Simulation summary

Q: What does PBEsol+D3(BJ) give for a freestanding sheet of BiSb₃Te₆ (Cm, no. 8) (3 monolayers)?
A: The EA is 4.45 eV.

Q: What does DFT-r2SCAN give for a neutral As vacancy (site 4 of 5) in ordered Ga₀.₄In₀.₆As (Cm, no. 8) (40-atom simulation cell)?
A: The average outward relaxation of the first-neighbor shell around the defect is -0.126 Å and the largest displacement of a host atom is 0.774 Å.

Task: estimate the DFT-r2SCAN result for ordered Cs₁.₅Rb₀.₅O (R3̄m, no. 166).
Answer: volume 33.5 Å^3/atom

Task: estimate the SevenNet-l3i5 (machine-learned potential) result for Mo-site W in beta-MoGe₂ (+1% biaxial strain in the (001) plane, 1/9 doping).
Answer: substitution energy 0.57 eV

Task: estimate the BLYP result for Nb4NiSn (P4/mcc).
Answer: ΔEf 0.06 eV/atom

Task: estimate the DFT-PBE result for a (100)-oriented SbVTe₄ surface (Pmn2₁, no. 31) (3.6 Å thick film).
Answer: ionization potential 4.93 eV

Q: What does DFT-PBEsol give for Mg-site In in rutile MgF₂ (P4₂/mnm, no. 136) (site fraction 1/8)?
A: The unit-cell parameter a is 4.719 Å, the cell parameter along the c axis is 3.135 Å, the mean distance between the dopant and its 6 nearest neighbours is 2.238 Å and the relative change in mean atomic volume is 6.770 %.

Q: What does DFT-PBE give for Se-site I in PdSe₂ (Pa3̄, no. 205) (site fraction 1/16)?
A: The electronic density of states near the Fermi level (within about 0.4 eV) is 0.581 states/eV per atom.

Q: What does DFT-PBE give for a (112̄0)-oriented AgAuI₂ surface (R3m, no. 160) (6.8 Å thick film) (remark: doubtful: the cells may differ in a second way, such as a distortion that only some of them made, so their differences needn't come from the stated change)?
A: The computed minimum direct band gap is 1.776 eV.

Task: estimate the DFT (LDA) result for SnCuAu₂ (P4mm, no. 99).
Answer: computed bandgap 0.00 eV

Q: What does PBE+D3(BJ) give for a sheet of InGa5Te6 (Cm) (1 layer)?
A: The cleaving energy is 0.32 J/m^2.

Task: estimate the rev-vdW-DF2 result for Mo3ReS5Se3 (Pm).
Answer: computed bandgap 0.00 eV

Q: What does RPBE give for a neutral N interstitial in Co (Fm-3m) (27-atom cell)?
A: The electronic density of states near the Fermi level (within about 0.4 eV) is 1.054 states/eV per atom, the DOS spin polarization near EF is -58.43 %, the net spin magnetic moment per cell is 41 μ_B and the highest spin magnetic moment among all atomic sites is 1.714 μ_B.

Q: What does DFT-PBEsol give for a (101̄0)-oriented slab of GaSb (around 11 Å in thickness)?
A: The computed minimum direct band gap is 0.604 eV.

Q: What does r2SCAN+D3(BJ) give for a freestanding sheet of BiSb₅Se₂Te₇ (Cm, no. 8) (1L)?
A: The cleaving energy is 0.30 J/m^2.

Task: estimate the DFT-PBE result for ordered PdSe₀.₂₅S₁.₇₅ (R3, no. 146).
Answer: calculated density 5.611 g/cc, ⟨dNN⟩ 2.227 Å, unit-cell parameter a 8.470 Å, cell parameter along the c axis 10.42 Å, average nearest-neighbor distance around Se (CN = 4) 2.484 Å and average nearest-neighbor distance around S (CN = 4) 2.423 Å

Q: What does SCAN give for a (112̄0)-oriented AlBaSi surface (P6̄m2, no. 187) (10.7 Å thick film)?
A: The work function Φ is 3.18 eV.

Task: estimate the DFT-PBEsol result for In-site Hg (site 1 of 2) in In₂ZnSe₄ (I4̄, no. 82) (site fraction 1/10).
Answer: substitution energy 1.67 eV

Q: What does PET-OMat-S (machine-learned potential) give for a neutral Se vacancy (next to 3 In) in ordered In₀.₅Ga₀.₅Se (R3m, no. 160) (-1.6% biaxial strain in the (0001) plane of the ordered structure, 28-atom supercell, referenced to the pure elements) (remark: doubtful: it includes the strain energy of another functional's geometry)?
A: The defect formation enthalpy ΔHf is 1.19 eV.

Task: estimate the HSE06@PBE result for Bi₂Sb₂Se₃TeS₂ (Pm, no. 6).
Answer: computed bandgap 0.20 eV

Q: What does optB86b-vdW give for Sb-site Zn (site 5 of 5) in BiSb₅Se₃Te₆ (P1, no. 1) (site fraction 1/10) (remark: doubtful: it includes the strain energy of another functional's geometry)?
A: The substitution energy is 0.28 eV.

Task: estimate the DFT-PBEsol result for a (0001)-oriented TlMo₃Te₃ surface (P6₃/m, no. 176) (6.8 Å thick film).
Answer: γ_surf 0.89 J/m^2

Task: estimate the DFT-PBEsol result for a neutral Li vacancy (site 2 of 2) in NbTaLi₂O₆ (R3, no. 146) (40-atom simulation cell).
Answer: net spin magnetic moment per cell 0.999 μ_B and highest spin magnetic moment among all atomic sites 0.110 μ_B

Q: What does PBE+D3(BJ) give for HfTiCl8 (P2)?
A: The volume is 26.4 Å^3/atom.

Task: estimate the rev-vdW-DF2 result for a neutral Te vacancy (next to 3 Ge and 3 Y) in Ge₂Y₂Te₅ (P3̄m1, no. 164) (36-atom supercell, referenced to the pure elements) (remark: doubtful).
Answer: defect formation enthalpy ΔHf 2.72 eV

Q: What does DFT (LDA) give for Al₉NbTa₂ (C2/m, no. 12)?
A: The ΔEf is -0.37 eV/atom.

Q: What does r2SCAN+rVV10 give for Cl-site Se (site 1 of 2) in ordered NaCl₀.₇₅Br₀.₂₅ (Immm, no. 71) (biaxial ε∥ = -0.75% on (100), 16.7% Se)?
A: The net spin magnetic moment per cell is 1 μ_B and the highest spin magnetic moment among all atomic sites is 0.495 μ_B.

Q: What does DFT (LDA) give for Pb substituting for In in antiperovskite Sc3InN (Pm-3m) (12.5% Pb)?
A: The electronic density of states near the Fermi level (within about 0.4 eV) is 0.487 states/eV per atom.

Q: What does DFT-PBEsol give for a (101̄0)-oriented 6H-ZnS surface (4.4 Å thick film)?
A: The γ_surf is 0.89 J/m^2.

Q: What does optB88-vdW give for GaLiSe₂ (R3m, no. 160) (remark: doubtful: it includes the strain energy of another functional's geometry)?
A: The ΔEf is -0.88 eV/atom.

Task: estimate the DFT-PBEsol result for Sn₃SiGe₃C (P3m1, no. 156).
Answer: volume 23.5 Å^3/atom

Q: What does DFT-PBE give for Al₃ZnNi₃Fe (P4mm, no. 99)?
A: The volume is 12.0 Å^3/atom.